B₃N₂P (Imm2) by r²SCAN => heat of formation -0.60 eV atom⁻¹
Co2Ni3Si10 (Immm) by MACE-MPA-0 (machine-learned potential) => lowest zone-centre optic mode frequency (negative when imaginary) 82.72 cm^-1
K₂MgTiO₄ (Pmm2) by vdW-DF-C09 (remark: doubtful) => m_h* (harmonic average over directions) 1.648 m_0
cubic perovskite KNiF3 (Pm-3m), +1.5% biaxial strain in the (001) plane by PBE => net spin moment 0.00 μB per atom
PbRuO3 (Pm-3m) by SevenNet-0 (machine-learned potential) => heat of formation -0.93 eV atom⁻¹
Au₂Cu (P3̄m1), biaxial ε_∥ = -0.75%, (0001) plane by PBE => electronic DOS in a window of about ±0.2 eV centered on the Fermi energy 0.291 states/eV per atom, average electron speed at the Fermi level 11.42 10⁵ m/s, E(ε) − E(0) 1.321 meV/atom
Na₂HCl (R3̄m), biaxial ε_∥ = -2.4%, (0001) plane by PBEsol => E(ε) − E(0) 3.605 meV/atom, mean in-plane stress σ_∥ (positive = tensile) -1.304 GPa
LuGe₂ (Cmmm), biaxial ε_∥ = -2%, (100) plane by r²SCAN => average volume per atom 19.5 A^3/atom
orthorhombic NiGe (Pnma) by RPBE (remark: doubtful: it includes the strain energy of another functional's geometry) => heat of formation -0.25 eV atom⁻¹
thorium diantimonide (ThSb₂) (P4/nmm), biaxial ε_∥ = +1.5%, (110) plane by PET-OMat-S (machine-learned potential) (remark: without LO-TO splitting) => highest-frequency Γ mode without LO–TO splitting 137 cm^-1
Fe₅Co₄Pd (P4/mmm), biaxial ε_∥ = +1%, (001) plane by vdW-DF-C09 => net spin moment 2.13 μB per atom
Pb4BeS4Se (Cm) by PBEsol => m_h* (harmonic average over directions) 0.550 m_0